Crystal & Symmetry & Method & Largest atomic moment [μB] & Magnetisation [T] & Lead of parallel spins over the best other order [meV per magnetic atom] \\
\hline
YTiRuO6 & P2/c & DFT-HSE06 & 1.57 & 0.00 & -20 \\